crystal, space group, method, remark, formation energy [eV/atom]
MoReS2Se2, P3m1, MACE-MPA-0 (machine-learned potential), doubtful: it includes the strain energy of another functional's geometry, -0.5